| Compound | Space group | Case | Method | Remark | Result |
|---|---|---|---|---|---|
| tetragonal strontium titanium trioxide | I4/mcm, No. 140 | substitutional Ni impurity at the Ti site (NiTi), charge -1, spin 1/2, about C1 symmetry, nucleus: Ti with 6 O at 1.89 to 2.04 Å, 3.89 Å from the atom with the most spin | r²SCAN on HSE06 geometries | not checked against measurements; some of the distortion may be the host's own; the sign means little, as η is near 1 | nuclear quadrupole coupling constant C$_{Q}$ of ⁴⁷Ti 4.87 MHz |
| rutile (titanium(IV) oxide) | - | substitutional Y impurity at the Ti site (YTi), charge 0, spin 1/2, about C1 symmetry, nucleus: Ti with 6 O at 1.83 to 2.11 Å, 2.11 Å from the atom with the most spin | HSE06 | the sign means little, as η is near 1 | nuclear quadrupole coupling constant C$_{Q}$ of ⁴⁷Ti -18.1 MHz; electric field gradient asymmetry parameter 0.93 |
| hafnium zirconate | Pc, No. 7 | Ti-H pair (Ti$_\text{Hf}$–H$_\text{i}$), polar orthorhombic phase, Hf and Zr in alternate (001) planes, charge -3, spin 1, about C1 symmetry, nucleus: Ti with 7 O at 2.18 to 2.42 Å, part of the defect and with the most spin | HSE06 | not checked against measurements | nuclear quadrupole coupling constant C$_{Q}$ of ⁴⁷Ti -25.5 MHz; electric field gradient asymmetry parameter 0.80 |
| ferroelectric orthorhombic hafnium(IV) oxide | - | Mg-Ti pair (MgHf–TiHf), charge -1, spin 1/2, about C1 symmetry, nucleus: Ti with 7 O at 1.78 to 2.52 Å, part of the defect, 3.53 Å from the atom with the most spin | DD-PBE0 on HSE06 geometries | not checked against measurements; this charge is never the stable one; the electron may be partly the host's own; the sign means little, as η is near 1 | nuclear quadrupole coupling constant C$_{Q}$ of ⁴⁷Ti -36.6 MHz |